DFT results

We ran HSE06 on r2SCAN geometries on a Zn atom (bonded to 4 O at 1.89 to 2.07 Å) in amorphous indium-zinc oxide (1:2 In:Zn) (quenched structure 6, no defects) (remark: such values missed their lab check; a learned potential made the glass) and found that its C_Q(⁶⁷Zn) is 28.1 MHz.

When a Zn atom (bonded to 4 O; 3.18 Å from the defect) at an O vacancy holding one H (charge -1; as H on metal; the missing O was bonded to 1 Ga and 2 Zn; nearest metals Zn at 1.3 Å, Zn at 2.0 Å, Ga at 2.7 Å, Ga at 3.2 Å and Ga at 3.4 Å) in amorphous Ga-Zn oxide (Ga:Zn = 1:2) is calculated with DFT (r2SCAN) (remark: such values missed their lab check; a learned potential made the glass; metals trap two of the electrons, and in HSE06 such forms are almost never as stable as charge +1; the sign means little, as η is near 1), the C_Q(⁶⁷Zn) is -12.8 MHz and the EFG asymmetry parameter η is 0.93.

When a Zn atom (bonded to 4 O; 3.45 Å from the defect) at an O vacancy holding two H (charge +2; as one H on metal and a hydroxyl; the missing O was bonded to 2 In and 2 Zn; nearest metals Zn at 1.9 Å, Zn at 1.9 Å, In at 2.6 Å, In at 2.9 Å and Zn at 3.3 Å) in amorphous indium-zinc oxide (1:5 In:Zn) is calculated with HSE06 on r2SCAN geometries (remark: such values missed their lab check; a learned potential made the glass; the sign means little, as η is near 1), the C_Q(⁶⁷Zn) is 22.6 MHz.

We ran HSE06 on r2SCAN geometries on a Zn atom (bonded to 4 O; 3.24 Å from the defect) at an O vacancy (charge +2; the missing O was bonded to 2 Ga and 1 Zn; nearest metals Zn at 2.2 Å, In at 2.5 Å, Ga at 2.7 Å, Ga at 3.0 Å and Zn at 3.2 Å) in In-Ga-Zn oxide (amorphous, 2:3:1 metal atomic ratio) (remark: such values missed their lab check; a learned potential made the glass) and found that its C_Q(⁶⁷Zn) is -26.1 MHz.

When a Zn atom (bonded to 4 O at 1.94 to 2.03 Å) (the lower in coupling of 2 such) in amorphous gallium-zinc oxide (1:5 Ga:Zn) (quenched structure 7, no defects) is calculated with HSE06 on r2SCAN geometries (remark: such values missed their lab check; a learned potential made the glass), the C_Q(⁶⁷Zn) is 16.4 MHz.

When a Zn atom (bonded to 4 O; 3.38 Å from the defect) (the lower in coupling of 2 such) at interstitial H (charge -1; as H on metal; nearest metals Zn at 1.7 Å, Zn at 1.8 Å, Zn at 2.4 Å, Zn at 3.0 Å and Zn at 3.3 Å) in amorphous indium-zinc oxide (1:3 In:Zn) is calculated with DFT (r2SCAN) (remark: such values missed their lab check; a learned potential made the glass; it may ionize in a larger cell; usually not the lowest form at this charge), the C_Q(⁶⁷Zn) is 28.4 MHz and the EFG asymmetry parameter η is 0.62.

We ran HSE06 on r2SCAN geometries on a Zn atom (bonded to 4 O; 3.84 Å from the defect) at an O vacancy holding two H (charge 0; as two H on metals; the missing O was bonded to 2 In, 1 Ga and 1 Zn; nearest metals In at 2.0 Å, In at 2.2 Å, Ga at 2.3 Å, Zn at 2.8 Å and Ga at 3.3 Å) in amorphous In-Ga-Zn oxide (In:Ga:Zn = 3:1:2) (remark: such values missed their lab check; a learned potential made the glass; includes a lasting rearrangement of the glass) and found that its C_Q(⁶⁷Zn) is 38.3 MHz.

We ran LAK on r2SCAN geometries on a Zn atom (bonded to 4 O; 2.42 Å from the defect) at an O vacancy (charge +2; the missing O was bonded to 2 Ga and 2 Zn; nearest metals Ga at 2.1 Å, Zn at 2.2 Å, Zn at 2.4 Å, Ga at 2.4 Å and Zn at 3.2 Å) in In-Ga-Zn oxide (amorphous, 2:1:3 metal atomic ratio) (remark: such values missed their lab check; a learned potential made the glass) and found that its C_Q(⁶⁷Zn) is -21.5 MHz.